Computed values

orthorhombic HfMnSi in Pnma, no. 62 | r2SCAN | ρ × λ (worst axis): 101 ×10⁻¹⁶ Ω m²
tetragonal La₂Pd₅Ge₂ in P4/mmm, no. 123 | r2SCAN | ρ × λ (worst axis): 19.5 ×10⁻¹⁶ Ω m²
FeNi3P2 in Ibam | r2SCAN | ρ × λ (worst axis): 43.8 ×10⁻¹⁶ Ω m²
tetragonal Ti₃Zn₅ in I4/mmm, no. 139 | r2SCAN | ρ × λ (worst axis): 32.0 ×10⁻¹⁶ Ω m² | spin polarization of the current: -3 %
monoclinic Y₆P₃TeSe₂ in C2/m, no. 12 | r2SCAN | ρ × λ (worst axis): 34.5 ×10⁻¹⁶ Ω m²
monoclinic Sc₅Cu in C2/m, no. 12 | r2SCAN | ρ × λ (worst axis): 27.3 ×10⁻¹⁶ Ω m² | spin polarization of the current: -9 %
tetragonal Ni₂RhCu in P4/mmm, no. 123 | r2SCAN | ρ × λ (worst axis): 10.1 ×10⁻¹⁶ Ω m² | spin polarization of the current: 33 %
monoclinic GeP₄ in P2₁/c, no. 14 | r2SCAN | ρ × λ (worst axis): 71.1 ×10⁻¹⁶ Ω m²
V12Co3Ni in Pmmm | r2SCAN | ρ × λ (worst axis): 17.6 ×10⁻¹⁶ Ω m²
RuRhSb6 in C2/m | r²SCAN+rVV10 | ρ × λ (worst axis): 52.4 ×10⁻¹⁶ Ω m²
TaFe4 in I4/m | r2SCAN | ρ × λ (worst axis): 10.7 ×10⁻¹⁶ Ω m² | spin polarization of the current: 0.0 %
TiNi in Pnma | r2SCAN | ρ × λ (worst axis): 39.0 ×10⁻¹⁶ Ω m²
tetragonal Rb₃Sb₂OCl₁₀ in I4/mmm, no. 139 | r²SCAN+rVV10 | ρ × λ (worst axis): 86.6 ×10⁻¹⁶ Ω m²
orthorhombic SrNi₂Si₂ in Fddd, no. 70 | r2SCAN | ρ × λ (worst axis): 17.3 ×10⁻¹⁶ Ω m²
Ca2Ga3Si in Pmm2 | r2SCAN | ρ × λ (worst axis): 31.7 ×10⁻¹⁶ Ω m²
orthorhombic MgRhAuZn in Pmmm, no. 47 | r2SCAN | ρ × λ (worst axis): 26.1 ×10⁻¹⁶ Ω m²